First-principles data

Ag2RuO4 [Pnma] was studied in r²SCAN, where its Neel temperature equals 68 K, its mean field temperature equals 93 K, its Curie Weiss temperature equals -83 K, its fastest magnon speed equals 17 km/s and its slowest magnon speed equals 8.8 km/s.